Compound	Space group	Theory	Remark	Formation energy [eV atom⁻¹]	expt.
orthorhombic CuGeO3	-	TM	doubtful: it includes the strain energy of another functional's geometry	-1.24	-
ZrSnS2Se2	Pmn21	rVV10	-	-0.91	-
tetragonal AuAg8	I4/mmm, No. 139	HSE	doubtful: it includes the strain energy of another functional's geometry	-0.02	-
rhombohedral TiAl	R-3m, No. 166	GGA-PBEsol	-	-0.10	TiAl (P4/mmm): formation enthalpy = -72.8 kJ/mol, or -0.3773 eV/atom (298 K)
orthorhombic MgRuIn2	Cmcm, No. 63	r²SCAN+rVV10	doubtful: it includes the strain energy of another functional's geometry	-0.11	-
monoclinic TaNbVWTe8	Cm, No. 8	rVV10	-	-0.20	-
rhombohedral Ba3Ca3As4P2	R32, No. 155	MACE-MPA-0 (machine-learned potential)	-	-1.04	-
SrLa2Ir6Si6	Fmmm	BLYP	doubtful: it includes the strain energy of another functional's geometry	-0.88	-